Calculations on orthorhombic TiHfMgO5 (space group Cmc2_1) (+2.4% biaxial strain parallel to (001)) with DD-RSH-CAM yield a calculated smallest direct gap of 6.450 eV.
Calculations on monoclinic Ag2SiS3 (space group Cc) with HSE06 yield a calculated smallest direct gap of 2.575 eV.
With GW (G0W0 from HSE06), we obtain for ferrocene (C10H10Fe) (space group P2_1/c) (P = 4 GPa) a calculated smallest direct gap of 5.371 eV.
Calculations on Sr3SnS4 (space group Pm-3m) with vdW-DF3-opt2 yield a calculated smallest direct gap of 0.498 eV.
Calculations on monoclinic SnGe5S3Te3 (space group Cm) with HSE06 yield a calculated smallest direct gap of 0.541 eV.
Calculations on rhombohedral Ag3GeF7 (space group R3m) with GW (G0W0 from HSE06) yield a calculated smallest direct gap of 4.079 eV.
Calculations on rhombohedral UCaO4 (space group R-3m) with M06-SX yield a calculated smallest direct gap of 4.905 eV.
With DD-r2SCANH, we obtain for K2RuO2F4 (space group C2/m) a calculated smallest direct gap of 5.623 eV.